Calculated properties

Calculations on the oxygen vacancy near the interface between Al₂O₃ and In-terminated InP(001) (5.8 Å into the amorphous Al2O3 from interface 2, the lower cation-terminated (001) face of InP against Al2O3, at a site bonded to 3 Al) with DFT-HSE06 (remark: one site in one model; this method missed its lab check) yield a thermodynamic charge-state transition energy (+1/0) from the valence band top of InP of 1.14 eV, a distance below the InP CBM of the Fermi level at which charge states +1 and 0 have equal formation energy of 0.18 eV, a +1/0 CTL referenced to the VBM of amorphous Al₂O₃ of 2.72 eV and a thermodynamic transition level (+1/0), energy below the conduction band minimum of amorphous Al₂O₃ of 2.72 eV.